1. aluminum niobate (AlNbO4) (Cmc21): PBE heat of formation -2.62 eV atom⁻¹
2. W2V2S5Te3 (Cm): r2SCAN+rVV10 (remark: doubtful: it includes the strain energy of another functional's geometry) heat of formation -0.69 eV atom⁻¹
3. monoclinic ZrO2 (P21/c): PBE (remark: doubtful: it includes the strain energy of another functional's geometry) heat of formation -3.45 eV atom⁻¹ [lab value: formation enthalpy -263.04 kcal/mol, or -3.8022 eV/atom (α, monoclinic, single crystal, 298.15 K)]
4. ordered Ta1.5Nb1.5Ga2 (Amm2): PBE heat of formation -0.30 eV atom⁻¹
5. zinc-blende Si0.5Ge0.5: LDA (remark: doubtful: it includes the strain energy of another functional's geometry) heat of formation 0.03 eV atom⁻¹
6. TlInI2, sheet: PET-OMAD-S (machine-learned potential) heat of formation -0.56 eV atom⁻¹
7. zirconium pentatelluride (ZrTe5) (Cmcm): r2SCAN+D3(BJ) heat of formation -0.57 eV atom⁻¹
8. ordered Ta0.5Nb0.5O2 (Pmmm): PBEsol heat of formation -2.63 eV atom⁻¹